DFT results

compound, space group, theory, result
triclinic KAu2UI8, "P-1, triclinic", r2SCAN+rVV10, nearest neighbours (Au–I) 2.61 Å; nearest neighbours (U–I) 2.93 Å; nearest neighbours (K–I) 3.39 Å
monoclinic Cs2Se2O5, "Cm, monoclinic", r2SCAN+rVV10, volume 20.8 Å³/atom